crystal; case; method; remark; result
aqueous cleavage of the Si-H bond of SiH(NH2)2-H (a cluster model of hydrogen-rich nitride or polysilazane) by water; pure water, 3 explicit water molecules added, via the associative pathway; ωB97M-V/SMD//B3LYP-D4; "this method missed its lab check; another path, with a much lower barrier, may be taken instead"; "gas-phase electronic contribution to the activation free energy at 25 °C 45.5 kJ mol⁻¹; continuum solvation correction ΔΔG_solv to the free-energy barrier at 25 °C -16.8 kJ mol⁻¹; ZPE part of the Gibbs barrier (25 °C) 1.9 kJ mol⁻¹; thermal enthalpy component of the free energy barrier at 25 °C -1.8 kJ mol⁻¹; entropic contribution (−TΔS‡) to the Gibbs free energy of activation at 25 °C 42.4 kJ mol⁻¹"
the aqueous cleavage of the Si-O bond of SiF3-OSn(OH)3 (a cluster model of a silicate of Sn) by water; 3 further explicit waters, in pure water, associative path; ωB97M-V/SMD//B3LYP-D4; "this method missed its lab check; the metal has fewer neighbors than in many solids, so may react far more easily than its film; the metal may hold too few waters; forms with a further bridge, which can be much lower, were left out"; "gas-phase electronic contribution to the activation free energy at 25 °C 62.0 kJ mol⁻¹; continuum solvation correction ΔΔG_solv to the free-energy barrier at 25 °C -28.6 kJ mol⁻¹; ZPE part of the Gibbs barrier (25 °C) -2.6 kJ mol⁻¹; thermal enthalpy component of the free energy barrier at 25 °C -7.0 kJ mol⁻¹; entropic contribution (−TΔS‡) to the Gibbs free energy of activation at 25 °C 16.3 kJ mol⁻¹"
Si–Si bond cleavage by water in the Si cluster model SiH(SiH3)2-SiH3 in the aqueous phase; microsolvated by 4 additional waters, in pure water, direct adduct-free channel; ωB97M-V/SMD//B3LYP-D4; this method missed its lab check; "gas-phase electronic contribution to the activation free energy at 25 °C 155.5 kJ mol⁻¹; continuum solvation correction ΔΔG_solv to the free-energy barrier at 25 °C -60.6 kJ mol⁻¹; ZPE part of the Gibbs barrier (25 °C) 3.0 kJ mol⁻¹; thermal enthalpy component of the free energy barrier at 25 °C -1.6 kJ mol⁻¹; entropic contribution (−TΔS‡) to the Gibbs free energy of activation at 25 °C 50.6 kJ mol⁻¹"
the aqueous cleavage of the Al-O bond of Al(OH)2(H2O)-OSi(OH)3 (a cluster model of a silicate of Al) by H3PO4; 3 further explicit waters, etchant at 1 mol/L, a path on which the metal first binds the new group; ωB97M-V/SMD//B3LYP-D4; "this method missed its lab check; the metal has fewer neighbors than in many solids, so may react far more easily than its film; the metal may hold too few waters; ωB97M-V's barriers on metals are below measured ones; forms with a further bridge, which can be much lower, were left out"; "gas-phase electronic contribution to the activation free energy at 25 °C 11.4 kJ mol⁻¹; continuum solvation correction ΔΔG_solv to the free-energy barrier at 25 °C 46.9 kJ mol⁻¹; thermal enthalpy component of the free energy barrier at 25 °C -0.2 kJ mol⁻¹; entropic contribution (−TΔS‡) to the Gibbs free energy of activation at 25 °C -1.3 kJ mol⁻¹"
aqueous Si-Ge scission with OH⁻ as the etching species (Si(SiH3)2(OH)-GeH3 cluster for SiGe); 3 additional explicit water molecules, 1 M etchant, associative mechanism; ωB97M-V/SMD//B3LYP-D4; "this method missed its lab check; ωB97M-V's barriers for Ge and SiGe are far above those from measured etch rates"; "gas-phase electronic contribution to the activation free energy at 25 °C 69.2 kJ mol⁻¹; continuum solvation correction ΔΔG_solv to the free-energy barrier at 25 °C -19.0 kJ mol⁻¹; ZPE part of the Gibbs barrier (25 °C) -9.8 kJ mol⁻¹; thermal enthalpy component of the free energy barrier at 25 °C -4.2 kJ mol⁻¹; entropic contribution (−TΔS‡) to the Gibbs free energy of activation at 25 °C 12.3 kJ mol⁻¹"
Si–O scission of SiF-O by HF in water, at a corner of a Si6O9 prism on the edge connecting its two triangles, the other corners carrying H, as a cluster model for SiO2; 3 additional explicit water molecules, 1 M etchant, associative mechanism; ωB97M-V/SMD//B3LYP-D4; this method missed its lab check; "gas-phase electronic contribution to the activation free energy at 25 °C 63.5 kJ mol⁻¹; continuum solvation correction ΔΔG_solv to the free-energy barrier at 25 °C -67.5 kJ mol⁻¹; ZPE part of the Gibbs barrier (25 °C) 3.6 kJ mol⁻¹; thermal enthalpy component of the free energy barrier at 25 °C 2.8 kJ mol⁻¹; entropic contribution (−TΔS‡) to the Gibbs free energy of activation at 25 °C 47.7 kJ mol⁻¹"
aqueous-phase reaction of H2O2 with the hafnium silicate model cluster HfF3–OSi(OH)3 that breaks the Hf–O bond but preserves the O–O bond; 3 extra explicit H2O, [etchant] = 1 M, incoming ligand coordinates to the metal first; ωB97M-V/SMD//B3LYP-D4; "this method missed its lab check; B3LYP-D4 and ωB97M-V disagree, so the saddle may be misplaced; the metal has fewer neighbors than in many solids, so may react far more easily than its film; the metal may hold too few waters; ωB97M-V's barriers on metals are below measured ones; forms with a further bridge, which can be much lower, were left out"; "gas-phase electronic contribution to the activation free energy at 25 °C 0.9 kJ mol⁻¹; continuum solvation correction ΔΔG_solv to the free-energy barrier at 25 °C 29.0 kJ mol⁻¹; thermal enthalpy component of the free energy barrier at 25 °C -2.5 kJ mol⁻¹; entropic contribution (−TΔS‡) to the Gibbs free energy of activation at 25 °C 6.8 kJ mol⁻¹"
the aqueous cleavage of the Ge-Si bond of Ge(SiH3)2(OH)-SiH3 (a cluster model of SiGe) by water (helped by H3PO4); 3 further explicit waters, etchant at 1 mol/L, direct path with no adduct; ωB97M-V/SMD//B3LYP-D4; "this method missed its lab check; ωB97M-V's barriers for Ge and SiGe are far above those from measured etch rates"; "gas-phase electronic contribution to the activation free energy at 25 °C 126.7 kJ mol⁻¹; continuum solvation correction ΔΔG_solv to the free-energy barrier at 25 °C 6.4 kJ mol⁻¹; ZPE part of the Gibbs barrier (25 °C) -13.7 kJ mol⁻¹; thermal enthalpy component of the free energy barrier at 25 °C -0.9 kJ mol⁻¹; entropic contribution (−TΔS‡) to the Gibbs free energy of activation at 25 °C 55.7 kJ mol⁻¹"